Computed values

crystal  space group  functional  result  experiment
Cs<sub>2</sub>AuCl  No. 123  r2SCAN+rVV10  density 5.82 g/cm³; energy above competing phases 8 meV/atom; cohesive energy 2.99 eV/atom  -
Na4CoO4  Cmcm  r²SCAN  density 2.90 g/cm³; energy above competing phases 76 meV/atom; cohesive energy 3.71 eV/atom  Na4CoO4 (triclinic, P-1): density = 2.87 g/cm³ (directly measured, not X-ray density)
Na<sub>8</sub>Li<sub>2</sub>O<sub>5</sub>  No. 166  r²SCAN  density 2.40 g/cm³; energy above competing phases 40 meV/atom; cohesive energy 3.17 eV/atom  -
VRe<sub>2</sub>O<sub>8</sub>  No. 164  r2SCAN+rVV10  density 5.55 g/cm³; energy above competing phases 85 meV/atom; cohesive energy 5.91 eV/atom  -
Li4CuTeO6  C2/m  r²SCAN  density 4.72 g/cm³; energy above competing phases -5 meV/atom; cohesive energy 4.18 eV/atom  -
NaN<sub>3</sub>  No. 194  rev-vdW-DF2  density 1.44 g/cm³; energy above competing phases 374 meV/atom  NaN3 (F5_1, trigonal, R-3m): density = 1.846 g/cm³
CaTiO<sub>3</sub>  No. 227  r²SCAN  density 3.59 g/cm³; energy above competing phases 385 meV/atom; cohesive energy 6.12 eV/atom  CaTiO3 (orthorhombic, Pnma): density = 4.1 g/cm³
K<sub>2</sub>SrFeH<sub>6</sub>  No. 225  GGA-PBE  density 2.83 g/cm³; energy above competing phases 134 meV/atom; cohesive energy 2.36 eV/atom  -
RbFeAs  No. 129  r²SCAN  density 3.63 g/cm³; cohesive energy 3.10 eV/atom; states at Fermi level 0.679 per eV per atom  -
Ba<sub>2</sub>Ir<sub>3</sub>In  No. 166  r²SCAN  density 12.26 g/cm³; energy above competing phases 250 meV/atom; cohesive energy 4.83 eV/atom; states at Fermi level 0.49 per eV per atom  -
Au<sub>2</sub>BrCl  No. 12  r2SCAN+rVV10  density 8.44 g/cm³; energy above competing phases 37 meV/atom; cohesive energy 2.78 eV/atom  -
CsCl-type CsAu  -  r²SCAN  density 7.01 g/cm³; energy above competing phases -23 meV/atom; cohesive energy 2.41 eV/atom  density = 7.065 g/cm³ (CsCl type)
TaPtGa  No. 216  GGA-PBE  density 13.30 g/cm³; energy above competing phases -41 meV/atom; cohesive energy 6.01 eV/atom  -
AlAsO3  Pnma  r2SCAN+D4  density 5.10 g/cm³; energy above competing phases 227 meV/atom  -
Mn3B4  Immm  GGA-PBE  density 6.21 g/cm³; energy above competing phases 36 meV/atom; cohesive energy 5.65 eV/atom; states at Fermi level 0.37 per eV per atom  density = 6.12 g/cm³
Ni<sub>3</sub>(BO<sub>3</sub>)<sub>2</sub>  No. 58  r²SCAN  density 4.90 g/cm³; energy above competing phases -9 meV/atom; cohesive energy 5.76 eV/atom  -